{"formula": "F at the (213̄1) TB in hcp Ru", "case": "one solute per 0.93 nm² of boundary area", "xc": "DFT-r2SCAN", "remark": "this method missed its lab check", "impurity segregation energy from substitutional solution in bulk ruthenium, energetically most favourable site (negative if bound) [eV]": -2.18}